Simulation summary

[RPA@r²SCAN] trigonal MoTiGaC (#164): formation energy = -0.50 eV/atom
[PET-OMAD-S (machine-learned potential)] NaLiNb2S4 (P-3m1): formation energy = -1.37 eV/atom
[HSE06] tetragonal ScBiTe (#129): formation energy = -0.88 eV/atom
[r²SCAN+SOC] MgScAg2 (P4/mmm) (remark: doubtful: it includes the strain energy of another functional's geometry): formation energy = -0.25 eV/atom